Computed values

When the reaction MoCp2H2 → MoH(C5H5)2* + H* (MoCp2H2 = bis(cyclopentadienyl)dihydridomolybdenum) at a full inhibitor layer of bis(dimethylamino)dimethylsilane (bound by SiMe2(NMe2)2 → SiC6H17N2* + ½ H2; 2.0 per nm²) on clean Mo(110) surface (A = 1.54 nm² per cell) is calculated with optB88-vdW//r2SCAN+rVV10 (remark: not checked against measurements; other bonds change too; the inhibitors move aside, over an unknown barrier), the energy change of reaction from isolated reactants to adsorbed products is -1.31 eV.
When WHCl4(ads) → WCl4(ads) + H(ads) on the W(110) surface is calculated with rev-vdW-DF2 (remark: this method puts whole depositions too far uphill), the reaction energy for separately adsorbed reactants and products is -0.32 eV.
We ran RPBE//rev-vdW-DF2 on the reaction NH* + O* → OH* + N* on Al-terminated γ-TiAl(110) (remark: not checked against measurements) and found that its reaction energy for separately adsorbed reactants and products is 0.41 eV.
We ran rev-vdW-DF2 on the SiCl* + H* -> HCl* + Si* step on the Ru(0001) slab (remark: not checked against measurements) and found that its reaction energy for separately adsorbed reactants and products is 1.64 eV.
When the reaction [C4H7O2]* + Hf(NMe2)4 → NMe2* + [C4H7O2]Hf(NMe2)3 (Hf(NMe2)4 = tetrakis(dimethylamido)hafnium) at a full inhibitor layer of butanoic acid (bound by nPrCOOH + OH* → C4H7O2* + H2O; 3.4 per nm²) on amorphous SiO2 with 4.1 OH per nm² (1.45 nm² cell) is calculated with r2SCAN+rVV10 (remark: not checked against measurements; one patch of a glass that a learned potential made; the separated products may be too high; the slab has a lower form), the reaction energy including product desorption, relative to the separated reactants is -0.32 eV.
We ran RPBE//r2SCAN+rVV10 on the etch step *NbBr2 + *Br → NbBr3(g) (the Nb is an adatom, and takes Br from the terrace) on Nb(110) with 3.3×10¹⁴ Br/cm² on its terrace (surface area of 1.23 nm² per cell) (remark: not checked against measurements; the open-shell product is less sure) and found that its energy change of reaction through to fully separated products is 3.56 eV and its energy to desorb the gaseous product is 3.35 eV.
When the reaction H2* → 2 H* on Ir(111) precovered with 2.5 (MeCp) per nm² (1.61 nm² cell) is calculated with optB88-vdW//rev-vdW-DF2 (remark: not checked against measurements), the reaction energy for separately adsorbed reactants and products is -0.69 eV.
When the splitting of adsorbed CH3NH into adsorbed CH3N and one hydrogen adatom on the nitrogen-terminated (10-11) plane of epsilon-phase TaN is calculated with rev-vdW-DF2 (remark: not checked against measurements), the reaction energy for separately adsorbed reactants and products is -0.74 eV.
When the reaction Rh(cyclo[C(CHCH3)CHCHCHCH])(chd)* → Rh(chd)* + cyclo[C(CHCH3)CHCHCHCH]* on Rh(211) (chd: 1,3-cyclohexadiene) is calculated with RPBE//rev-vdW-DF2 (remark: this method puts whole depositions too far uphill), the reaction energy for separately adsorbed reactants and products is -0.72 eV.
When the reaction cyclo[CH2CH2CH2CH2CH2CH2]* → cyclo[CH2CH2CH2CH2CH2CH]* + H* on Si-terminated TiSi(210) (axes b < c < a) is calculated with optB88-vdW//rev-vdW-DF2 (remark: not checked against measurements), the reaction energy for separately adsorbed reactants and products is 0.48 eV.
When the reaction Ti(N(CH3)2)2Cl2* → Ti(CH3NCH2)(N(CH3)2)Cl2* + H* on N/Ti-terminated TiN(100) is calculated with RPBE//rev-vdW-DF2 (remark: this method puts whole depositions too far uphill), the reaction energy for separately adsorbed reactants and products is 0.81 eV.
When the reaction [C2H2N3]* + HfCp(NMe2)3 → NMe2* + [C2H2N3]Hf(C5H5)(NMe2)2 (HfCp(NMe2)3 = (cyclopentadienyl)tris(dimethylamido)hafnium) at a full inhibitor layer of 1,2,4-triazole (bound by triazole + NH2* → C2H2N3* + NH3; 3.4 per nm²) on NH2/NH-terminated amorphous Si3N4 (4.3 NH2/nm², 4.3 NH/nm²) (A = 1.16 nm² per cell) is calculated with ωB97M-V//r2SCAN+rVV10 (remark: not checked against measurements; its edge-sharing tetrahedra may be unusually reactive; one patch of a glass that a learned potential made; the separated products may be too high; the slab has a lower form), the reaction energy including product desorption, relative to the separated reactants is -0.93 eV.
We ran rev-vdW-DF2//r2SCAN+rVV10 on the reaction Si2H6 → SiH2(SiH3)* + H* (opening one of the surface's Si-Si bonds) on silicon (100) surface, 2×1 dimer reconstruction, with one chlorine atom on each dimer atom (A = 1.18 nm² per cell) (remark: not checked against measurements) and found that its energy change of reaction from isolated reactants to adsorbed products is 0.62 eV.
We ran optB88-vdW//rev-vdW-DF2 on the reaction PH* → H* + P* on Mo/N-terminated β-Mo2N(001) (remark: not checked against measurements; the program warned about an electronic state) and found that its reaction energy for separately adsorbed reactants and products is -0.49 eV.
When the reaction O-[C4H12NSi]* + Hf(NEtMe)4 → O-Hf(NEtMe)3* + [C4H12NSi]NEtMe (Hf(NEtMe)4 = tetrakis(ethylmethylamido)hafnium) at a full inhibitor layer of bis(dimethylamino)dimethylsilane (bound by SiMe2(NMe2)2 + H* → SiC4H12N* + C2H7N; 1.7 per nm²) on amorphous HfO2 with 6.7 OH/nm² (A = 1.19 nm² per cell) is calculated with ωB97M-V//r2SCAN+rVV10 (remark: not checked against measurements; one patch of a glass that a learned potential made; other bonds change too), the energy change of reaction from isolated reactants to adsorbed products is -0.23 eV and the reaction energy including product desorption, relative to the separated reactants is -0.58 eV.
We ran ωB97M-V//r2SCAN+rVV10 on the reaction O-H* + Zr(NMe2)4 → O-Zr(NMe2)3* + HNMe2 (Zr(NMe2)4 = tetrakis(dimethylamido)zirconium) at a full inhibitor layer of (dimethylamino)trimethylsilane (bound by SiMe3(NMe2) + H* → SiC3H9* + C2H7N; 3.0 per nm²), less one molecule per cell, on m-ZrO2(-111) hydroxylated with 4.5 bridging OH nm⁻² (A = 1.33 nm² per cell) (remark: not checked against measurements) and found that its energy change of reaction from isolated reactants to adsorbed products is -2.08 eV and its reaction energy including product desorption, relative to the separated reactants is -1.19 eV.
We ran RPBE//rev-vdW-DF2 on BC_ad → B_ad + Cad on TaSi2(10-12) (Si termination) (remark: not checked against measurements; the surface itself rearranges) and found that its reaction energy for separately adsorbed reactants and products is 0.58 eV.
When the reaction HCOOH → CHO2* + H* on amorphous Al2O3 with 7.2 OH per nm² (1.11 nm² cell) is calculated with ωB97M-V//r2SCAN+rVV10 (remark: not checked against measurements; one patch of a glass that a learned potential made; the slab has a lower form), the energy change of reaction from isolated reactants to adsorbed products is -1.32 eV.
When the reaction Si-CH3 + NH3 → Si-NH2 + CH4 of one molecule with one Si-CH3 bond in OSG (SiCOH) with one methyl group per Si atom (modeled as Si22C22O33H66) (mean value for 3 representative bonds) is calculated with rev-vdW-DF2 on r2SCAN+rVV10 geometries (remark: the same calculation in r2SCAN+rVV10 missed its lab check on reaction energies; the glass is a bond-switching model), the net reaction energy (zero at infinitely separated molecule and glass, byproduct evolved as free gas, exothermic negative) is -0.63 eV.
When the reaction SiC* → C* + Si* on Al-terminated θ-CuAl2(001) is calculated with optB88-vdW//rev-vdW-DF2 (remark: not checked against measurements), the reaction energy for separately adsorbed reactants and products is -0.38 eV.
We ran r2SCAN+rVV10 on the reaction O-H* + Ru(acac)3 → O-Ru(acac)2* + Hacac (Ru(acac)3 = tris(acetylacetonato)ruthenium) on a-WO3 surface (4.1 OH nm⁻²) representing the native oxide of tungsten (A = 1.46 nm² per cell) (remark: not checked against measurements; one patch of a glass that a learned potential made) and found that its reaction energy including product desorption, relative to the separated reactants is -1.28 eV.
When SiCl2* → SiCl* + Cl* on the Si-terminated Mo3Si(110) surface is calculated with RPBE//rev-vdW-DF2 (remark: not checked against measurements), the reaction energy for separately adsorbed reactants and products is -0.03 eV.
We ran optB88-vdW//rev-vdW-DF2 on the surface reaction PtI2* → PtI* + I* on the Si-terminated PtSi(011) surface (axes b < a < c) (remark: this method puts whole depositions too far uphill) and found that its reaction energy for separately adsorbed reactants and products is -0.05 eV.
We ran RPBE//rev-vdW-DF2 on the reaction AlH(Me-amd)* → Al(Me-amd)* + H* on Al/Rh-terminated RhAl(110) (Me-amd: N,N'-dimethylacetamidinate) (remark: this method puts whole depositions too far uphill) and found that its reaction energy for separately adsorbed reactants and products is -0.02 eV.